First-principles data

trigonal La2O2Se (0001)/cubic GaAs (111)B heterojunction
functional: r2SCAN+rVV10 with HSE06 band edges
valence band step from GaAs to La2O2Se: -1.03 eV
conduction band step from GaAs to La2O2Se: 0.927 eV

hexagonal NbB2 (0001)/Td-WTe2 (001), coincidence cell 2
functional: r2SCAN+rVV10
work of separation W_sep: 1.78 J/m²
shortest interatomic distance across the interface: 2.68 Å
ΔΦ (NbB2 relative to WTe2): -0.0500 eV